formula, symmetry, functional, result, experimental value
Mn2PbAs2, P-3m1, r²SCAN+rVV10, electron effective mass for density of states calculations 1.40 m0; m*e along the lightest axis 0.23 m0; maximum directional electron effective mass 0.95 m0; CB to CB+1 separation ΔE at the CBM k-point 0.74 eV; hole density-of-states effective mass 2.25 m0; mh* along the lightest direction 0.49 m0, -
SrMnZnAs2, P3m1, r2SCAN, electron effective mass for density of states calculations 1.63 m0; m*e along the lightest axis 0.52 m0; maximum directional electron effective mass 3.20 m0; CB to CB+1 separation ΔE at the CBM k-point 0.25 eV; hole density-of-states effective mass 0.57 m0; mh* along the lightest direction 0.27 m0, -
CuSe2Cl, P2_1/c, r²SCAN+rVV10, electron effective mass for density of states calculations 0.95 m0; m*e along the lightest axis 0.65 m0; maximum directional electron effective mass 1.95 m0; CB to CB+1 separation ΔE at the CBM k-point 0.50 eV; hole density-of-states effective mass 3.28 m0; mh* along the lightest direction 0.99 m0, -
thallium triiodide, Pnma, r²SCAN+rVV10, electron effective mass for density of states calculations 1.87 m0; m*e along the lightest axis 0.85 m0; maximum directional electron effective mass 2.06 m0; CB to CB+1 separation ΔE at the CBM k-point 0.02 eV; hole density-of-states effective mass 3.06 m0; mh* along the lightest direction 0.73 m0, -
SnSiO4, I41/a, r2SCAN, electron effective mass for density of states calculations 0.31 m0; m*e along the lightest axis 0.30 m0; maximum directional electron effective mass 0.33 m0; CB to CB+1 separation ΔE at the CBM k-point 2.42 eV; hole density-of-states effective mass 11.30 m0; mh* along the lightest direction 2.55 m0, -
NaLiZn2Sb2, I-42d, r2SCAN, electron effective mass for density of states calculations 0.65 m0; m*e along the lightest axis 0.14 m0; maximum directional electron effective mass 0.14 m0; CB to CB+1 separation ΔE at the CBM k-point 0.00 eV; hole density-of-states effective mass 0.95 m0; mh* along the lightest direction 0.27 m0, -
K2ZnO2, Ibam, r²SCAN+rVV10, electron effective mass for density of states calculations 0.39 m0; m*e along the lightest axis 0.35 m0; maximum directional electron effective mass 0.44 m0; CB to CB+1 separation ΔE at the CBM k-point 3.46 eV; hole density-of-states effective mass 7.49 m0; mh* along the lightest direction 3.05 m0, -
AgHgGaSe3, C222_1, r²SCAN+D4, electron effective mass for density of states calculations 0.14 m0; smallest vertical gap to the next band up among states near the conduction band edge 0.99 eV; m*e along the lightest axis 0.13 m0; maximum directional electron effective mass 0.16 m0; CB to CB+1 separation ΔE at the CBM k-point 1.08 eV; hole density-of-states effective mass 2.67 m0, -
WO3, P4/nmm, r²SCAN+D4, electron effective mass for density of states calculations 1.45 m0; smallest vertical gap to the next band up among states near the conduction band edge 0.95 eV; m*e along the lightest axis 0.19 m0; CB to CB+1 separation ΔE at the CBM k-point 1.02 eV; hole density-of-states effective mass 4.66 m0; closest approach in energy of the top valence band to the next lower band around the VBM 0.29 eV, "WO3 (P21/c): electron mass 0.9 m_e (298 K, approximate value)"
CaGa2Ge2O8, P2_1/c, r2SCAN, electron effective mass for density of states calculations 0.41 m0; m*e along the lightest axis 0.41 m0; maximum directional electron effective mass 0.42 m0; CB to CB+1 separation ΔE at the CBM k-point 2.12 eV; hole density-of-states effective mass 5.66 m0; mh* along the lightest direction 3.49 m0, -
double perovskite Ca2InNbO6, -, r2SCAN, electron effective mass for density of states calculations 1.03 m0; m*e along the lightest axis 0.81 m0; maximum directional electron effective mass 1.57 m0; CB to CB+1 separation ΔE at the CBM k-point 0.44 eV; hole density-of-states effective mass 11.90 m0; mh* along the lightest direction 4.22 m0, -
thallium hafnium bromide, Fm-3m, r²SCAN+rVV10, electron effective mass for density of states calculations 3.72 m0; m*e along the lightest axis 1.61 m0; maximum directional electron effective mass 1.61 m0; CB to CB+1 separation ΔE at the CBM k-point 0.00 eV; hole density-of-states effective mass 6.91 m0; mh* along the lightest direction 1.29 m0, -